Calculated properties

Task: estimate the PET-MAD-S 1.6 (machine-learned potential) result for Al4 La1 Rh1 Si2 [P4/mmm, No. 123].
Answer: shear modulus (Hill average) 59.91 GPa, Young's modulus (Hill average) 148.7 GPa, elastic constant C11 179.1 GPa, elastic constant C12 46.30 GPa, elastic constant C13 64.92 GPa and elastic constant C33 152.5 GPa

Q: What does GGA-PBEsol give for Sc2InSe [R-3m]?
A: The volume is 22 Å³ per atom.

Task: estimate the r²SCAN result for Cu2 La3 Sn4 [C2/m, No. 12] (cell parameters taken from La₃Au₂Sn₄).
Answer: density of states within about 0.2 eV of the Fermi level 0.425 states/eV per atom, shear modulus (Hill average) 34.22 GPa, Young's modulus (Hill average) 84.14 GPa, Poisson's ratio (Hill average) 0.229, longitudinal speed of sound in a polycrystal 3.823 km/s and transverse speed of sound in a polycrystal 2.266 km/s

Task: estimate the BLYP result for Mo1 Ru3 [Pmm2, No. 25] (uniaxially strained by -1% along [010]).
Answer: density of states within about 0.2 eV of the Fermi level 0.922 states/eV per atom and mean Fermi velocity 4.556 10⁵ m/s

Task: estimate the LDA result for Au1 In3 Sr1 [I4mm, No. 107].
Answer: density of states within about 0.2 eV of the Fermi level 0.399 states/eV per atom

Q: What does r²SCAN give for Sn2 Sr3 Zn2 [Immm, No. 71] (+3% (001) biaxial strain, out-of-plane dimension fixed)?
A: The calculated band gap is 0.0 eV.

Q: What does evGW0@r²SCAN give for As1 Cl5 [C2/m, No. 12]?
A: The calculated smallest direct gap is 3.427 eV.

Task: estimate the WC result for Cu1 Ge1 In1 S4 [I4̄, No. 82].
Answer: formation energy -0.5 eV per atom